Calculated properties

* AlNb6Sb [Pm-3, no. 200]: r²SCAN plasma frequency 3.18 eV, rms Fermi velocity 2.50 ×10⁵ m/s, resistivity times mean free path 13.7 ×10⁻¹⁶ Ω m², spin polarisation of current -30 %
* Ba2GaGe [Amm2, no. 38]: r²SCAN plasma frequency 1.88 eV, rms Fermi velocity 3.46 ×10⁵ m/s, resistivity times mean free path 52.3 ×10⁻¹⁶ Ω m², lowest plasma frequency 0.82 eV, highest plasma frequency 2.25 eV, resistivity times mean free path along best axis 38.0 ×10⁻¹⁶ Ω m²
* CCoNi2Sc [P4/mmm, no. 123]: r²SCAN plasma frequency 2.90 eV, rms Fermi velocity 3.14 ×10⁵ m/s, resistivity times mean free path 20.4 ×10⁻¹⁶ Ω m², lowest plasma frequency 2.85 eV, highest plasma frequency 2.98 eV, resistivity times mean free path along best axis 17.8 ×10⁻¹⁶ Ω m²
* Y3Mg2AgAu3 [Amm2]: r²SCAN plasma frequency 4.09 eV, rms Fermi velocity 4.52 ×10⁵ m/s, resistivity times mean free path 14.7 ×10⁻¹⁶ Ω m², lowest plasma frequency 3.56 eV, highest plasma frequency 4.85 eV, resistivity times mean free path along best axis 9.55 ×10⁻¹⁶ Ω m²
* VMn2Pd5 [Pbam]: r²SCAN plasma frequency 3.71 eV, rms Fermi velocity 3.41 ×10⁵ m/s, resistivity times mean free path 15.5 ×10⁻¹⁶ Ω m², lowest plasma frequency 3.30 eV, highest plasma frequency 4.31 eV, resistivity times mean free path along best axis 12.2 ×10⁻¹⁶ Ω m²
* Cu2La3Sn2 [Immm, no. 71]: r²SCAN plasma frequency 1.96 eV, rms Fermi velocity 2.70 ×10⁵ m/s, resistivity times mean free path 36.1 ×10⁻¹⁶ Ω m², lowest plasma frequency 1.39 eV, highest plasma frequency 2.42 eV, resistivity times mean free path along best axis 25.2 ×10⁻¹⁶ Ω m²
* Cu4Ga3NiY2 [P-4m2, no. 115]: r²SCAN plasma frequency 5.13 eV, rms Fermi velocity 5.13 ×10⁵ m/s, resistivity times mean free path 10.4 ×10⁻¹⁶ Ω m², lowest plasma frequency 3.86 eV, highest plasma frequency 5.66 eV, resistivity times mean free path along best axis 8.41 ×10⁻¹⁶ Ω m²
* Nb5Ta4Ti [P4/mmm, no. 123]: r²SCAN plasma frequency 5.92 eV, rms Fermi velocity 4.22 ×10⁵ m/s, resistivity times mean free path 6.42 ×10⁻¹⁶ Ω m², lowest plasma frequency 4.38 eV, highest plasma frequency 6.55 eV, resistivity times mean free path along best axis 5.22 ×10⁻¹⁶ Ω m²